Simulation summary

Formula  Symmetry  Functional  Result
CoO6RhTa  P42nm  hybrid DFT (HSE06)  largest absolute integrated magnetization in any Rh atomic sphere 0.53 μB
Sc2Fe3Ge4  Fmmm  r2SCAN + SOC  magneto-crystalline anisotropy energy density K_MCA 0.28 MJ/m³; magnetocrystalline anisotropy (MCA) 0.082 meV per magnetic atom; magnetocrystalline anisotropy field μ₀H_A 1.3 T; magnetic hardness parameter κ 1.10
CoK2O12Te3  R-3m  DFT (r2SCAN)  number of 5p electrons per tellurium atom in filled states 1.3; occupied Te 5p band centre relative to the VBM -6.40 eV; number of 2p electrons per oxygen atom in filled states 5.0; occupied O 2p band centre relative to the VBM -3.16 eV
TeZn  P6422  HSE06 + SOC  intrinsic conductivity per unit relaxation time (σ/τ) at T = 600 K 2e-05 ×10¹⁸ per Ω m s
B2IrW2  Immm  DFT (r2SCAN)  Vzz(W) 1.88 ×10²¹ V/m²; η of the EFG at W 0.99; Vzz(Ir) 3.14 ×10²¹ V/m²; η of the EFG at Ir 0.53; unsigned quadrupole coupling constant (QCC) of Ir 62.0 MHz; Ir NQR frequency ν_NQR (highest line) 32.4 MHz
Ag5CuF8  I-4  r2SCAN shifted to the HSE06 gap  direct absorption coefficient at 589 nm 52 per μm
Au2CNTi4  P-3m1  DFT (r2SCAN)  Vzz(Au) -36.7 ×10²¹ V/m²; η of the EFG at Au 0.00; unsigned quadrupole coupling constant (QCC) of Au 486 MHz; Au NQR frequency ν_NQR (highest line) 243 MHz
AsGe2Hg2P3  C2  DFT (r2SCAN)  vibrational Helmholtz free energy at 200 K 9 meV per atom